{"compound": "SnAg2SeS2", "space_group": "Cmc2_1", "method": "r²SCAN+rVV10", "mean atomic volume [Å³/atom]": 25}
{"compound": "Al3Fe4", "space_group": "I4/mmm", "method": "r²SCAN", "density [g cm⁻³]": 5.67, "energy relative to the most stable decomposition products [meV atom⁻¹]": 38, "E_coh [eV/atom]": 4.40, "density of states at the Fermi level [per eV per atom]": 0.33}
{"compound": "KNaMg2Si4O10F2", "space_group": "C2/m", "method": "HSE", "calculated band gap [eV]": 7.3}
{"compound": "TiGeF6(100)", "space_group": "Fm-3m", "method": "r²SCAN", "remark": "perhaps lowered by a distortion", "surface energy per unit area [J/m²]": 0.1}
{"compound": "TiAl4O8", "space_group": "C2/m", "method": "r²SCAN", "formation energy [eV/atom]": -3.3}
{"compound": "BaNaI3", "space_group": "P2_1/c", "method": "r²SCAN+rVV10", "formation energy [eV/atom]": -1.8}
{"compound": "MgSiAsP(221)", "space_group": "Cc", "method": "r²SCAN", "surface energy per unit area [J/m²]": 0.8}
{"compound": "PaCs2Se3", "space_group": "Cmcm", "method": "r²SCAN", "mean atomic volume [Å³/atom]": 42}
{"compound": "BiInO4", "space_group": "Cmmm", "system": "(010) surface", "method": "r²SCAN+rVV10", "ionisation energy [eV]": 7.8}
{"compound": "CdSbAs", "space_group": "C2", "method": "r²SCAN+rVV10", "net magnetization [μB per atom]": 0.0}
{"compound": "Ni3Na2O5", "space_group": "P-1", "method": "UppASD on a fit to orders in HSE06", "antiferromagnetic ordering temperature T_N taken for the spin dynamics [K]": 168}
{"compound": "Cd3AuSc4", "space_group": "P4/mmm", "method": "r²SCAN", "bulk modulus K [GPa]": 82}